Compound  Space group  System  expt.  Method  Result
PbTiO3  P4mm  +1.2% biaxial strain in the (001) plane  unstrained PbTiO3 (P4mm): density = 7.9 g/cm³ (single crystal); unstrained PbTiO3 (tetragonal perovskite, P4mm): a = 3.902, c = 4.143 Å  LDA  cell parameter a 3.911 Å; c 3.960 Å; calculated density 8.307 g/cm³; average nearest-neighbor distance 2.013 Å; d_min(O–first shell) 1.800 Å; maximum first-shell O–neighbour separation r_max 1.970 Å
cubic caesium manganese fluoride  Pm-3m, No. 221  in the CsCdF3 lattice  -  PET-OMat-S (machine-learned potential)  aggregate compressional wave velocity VP 3.752 km s⁻¹; transverse sound velocity vt of the polycrystalline aggregate 2.179 km s⁻¹; θD^el 269.8 K
TaNb2N3  P-6m2, No. 187  (0001)-plane biaxial strain: +1.5%  -  PBEsol  V/N 10.9 Å³/atom
NiPdIn2  C2/m, No. 12  -  -  PET-OMat-S (machine-learned potential)  V/N 19.3 Å³/atom